1. H/Si(100)-(2×1) at 1 ML coverage (one H on each dimerized Si), band of the C-C stretch of CH3 bonded to C (mixed with the skeletal bend at C bonded to three C and Hf; 2 modes per cell) at the reacting site after the step Si-H* + Hf(MeCp)2Me(OMe) → Si-Hf(MeCp)2(OMe)* + CH4, lateral cell size 1.2 nm²: r2SCAN+rVV10 (remark: not checked against measurements; the product may have lower forms) infrared intensity (per cell, field normal to the surface) 0.2 km/mol
2. gaseous trifluoroacetic acid (CF3COOH), C atom (bonded to 3 F and C), free gas-phase molecule: CCSD(T) with a fixed core hole on r2SCAN+rVV10 geometries core-level C 1s binding-energy shift (relative to C bonded to 4 H in gaseous CH4) 8.44 eV
3. 4H-SiC(0001) surface with each topmost Si atom terminated by one OH group, band of the Si-O stretch of O bonded to Hf and Si (one mode per cell) at the reacting site after the step O-H* + Hf(NMe2)4 → O-Hf(NMe2)3* + HNMe2, lateral cell size 1.0 nm²: rev-vdW-DF2 (remark: an idealized termination; the product may have lower forms) harmonic wavenumber 968 cm-1
4. amorphous In-Ga-Zn-O (In:Ga:Zn = 10:1:1), In atom (bonded to 5 O at 2.05 to 2.26 Å), pristine, quenched model 7: LAK on r2SCAN geometries (remark: such values missed their lab check, which had only other elements; a learned potential made the glass) quadrupole coupling C_Q of ¹¹⁵In 280 MHz